First-principles data

GGA-PBE predicts that Li2SbNbO6 [#148] (+1.5% uniaxial strain parallel to [0001]) (remark: without LO-TO splitting) has a maximum zone-center phonon frequency (no LO-TO splitting) of 771 cm-1.
GGA-PBE predicts that lithium metagermanate (Li2GeO3) [#36] has an electron effective mass of 0.53 m_e.
vdW-DF-cx gives InGaSe2 [#186] a wavenumber of the lowest-lying optical phonon at the Brillouin zone centre (negative if imaginary) of -29.14 cm-1.
PBE+U gives Mn4PbCr3O12 [Im-3] a mean atomic volume of 10.8 Å3/atom.
PBE+D3(BJ) gives Ag2Ga2SSe3 [#156] a ΔEf of -0.05 eV/atom.
SevenNet-0 (machine-learned potential) gives Fe2CoPt [#47] a mean atomic volume of 12.3 Å3/atom.
LAK gives a nanosheet of SnBiSbTe4 (remark: doubtful) an EA of 4.11 eV.
PBE+D3(BJ) predicts that PbSnP2 [#160] (biaxially strained by +4.5% in the (0001) plane, cell otherwise fixed) (remark: doubtful) has a ΔE vs. the undeformed cell of 29.76 meV/atom.
GGA-PBE predicts that Ca2ScNbO6 [#123] has a mean atomic volume of 13.2 Å3/atom.
GGA-PBE gives Ag5CuSn2 [#25] a distance from tin to the furthest atom in its first coordination sphere of 3.076 angstrom.
GGA-PBE gives AlGaNSb [#7] (+1.5% uniaxial strain parallel to [001]) a lattice parameter a of 6.559 angstrom, a lattice constant b of 7.879 angstrom, a c-axis length of 5.837 angstrom, a calculated density of 5.120 g/cc, an average nearest-neighbor distance of 2.121 angstrom and a shortest N nearest-neighbour distance of 1.903 angstrom.
GGA-PBE gives MgCdSTe [#156] a calculated E_gap of 0.66 eV.
PET-OMat-S (machine-learned potential) predicts that HgZnTe2 [#115] (-1.5% (110) biaxial strain) has a mean atomic volume of 32.6 Å3/atom.
r²SCAN+rVV10 gives nickel bromide (NiBr2) [#166] (+2.4% (0001) biaxial strain) a total magnetic moment per atom of 0.67 Bohr magnetons per atom.
GGA-PBEsol gives YGaAlN3 [#156] (keeping the InGaAlN3 lattice) (remark: without LO-TO splitting) a maximum zone-center phonon frequency (no LO-TO splitting) of 809 cm-1.
MACE-MPA-0 (machine-learned potential) gives B2 RuAl [Pm-3m] (+1.2% biaxial strain in the (001) plane) (remark: without LO-TO splitting) a maximum zone-center phonon frequency (no LO-TO splitting) of 276 cm-1.